First-principles data

ordered Hf0.5Zr0.5SeTe, atomically thin sheet; DFT (PBE) (remark: doubtful: the cell and its end members may not have kept one structure); energy of mixing from HfSeTe and ZrSeTe as such sheets -0.598 meV/atom